First-principles data

| compound | space group | functional | result |
|---|---|---|---|
| As1 Au3 Ca2 | Fmmm, #69 | r²SCAN | average QTAIM atomic volume of Ca 13.8 Å^3; average QTAIM atomic volume of Au 27.4 Å^3; average QTAIM atomic volume of As 25.6 Å^3 |
| As2 Cd3 O8 | P2_1/c, #14 | r²SCAN | average QTAIM atomic volume of Cd 15.8 Å^3; average QTAIM atomic volume of As 7.7 Å^3; average QTAIM atomic volume of O 15.1 Å^3 |
| Al3 Ni2 Y5 | Cmcm, #63 | r²SCAN | average QTAIM atomic volume of Y 19.6 Å^3; average QTAIM atomic volume of Ni 25.4 Å^3; average QTAIM atomic volume of Al 26.5 Å^3 |
| Fe1 Rh4 Sn1 Zn2 | P4/mmm, #123 | r²SCAN | average QTAIM atomic volume of Fe 10.4 Å^3; average QTAIM atomic volume of Rh 16.6 Å^3; average QTAIM atomic volume of Zn 10.7 Å^3; average QTAIM atomic volume of Sn 14.2 Å^3 |
| Co3 Rh3 Ta2 | Pmmm, #47 | r²SCAN | average QTAIM atomic volume of Ta 12.4 Å^3; average QTAIM atomic volume of Co 11.6 Å^3; average QTAIM atomic volume of Rh 15.9 Å^3 |
| Ga2 In7 | P-31m, #162 | r²SCAN | average QTAIM atomic volume of In 26.7 Å^3; average QTAIM atomic volume of Ga 23.1 Å^3 |
| Cl6 Pd1 Pt1 | C2/m, #12 | r2SCAN+rVV10 | average QTAIM atomic volume of Pd 15.8 Å^3; average QTAIM atomic volume of Pt 14.6 Å^3; average QTAIM atomic volume of Cl 24.8 Å^3 |
| NiGaGe | R-3m | r²SCAN | average QTAIM atomic volume of Ni 13.4 Å^3; average QTAIM atomic volume of Ga 14.6 Å^3; average QTAIM atomic volume of Ge 16.6 Å^3 |
| USCl3 | Imma | r2SCAN+rVV10 | average QTAIM atomic volume of U 18.1 Å^3; average QTAIM atomic volume of S 31.1 Å^3; average QTAIM atomic volume of Cl 31.0 Å^3 |
| high-temperature monoclinic CrI3 | - | r2SCAN+U+rVV10 | average QTAIM atomic volume of Cr 11.6 Å^3; average QTAIM atomic volume of I 42.2 Å^3 |
| Ag2 Rb1 Sb1 Se4 | I-42m, #121 | r2SCAN+rVV10 | average QTAIM atomic volume of Rb 26.4 Å^3; average QTAIM atomic volume of Ag 24.8 Å^3; average QTAIM atomic volume of Sb 21.8 Å^3; average QTAIM atomic volume of Se 32.9 Å^3 |
| Cu1 Pd1 Ti1 | Pnma, #62 | r²SCAN | average QTAIM atomic volume of Ti 9.8 Å^3; average QTAIM atomic volume of Pd 18.8 Å^3; average QTAIM atomic volume of Cu 14.1 Å^3 |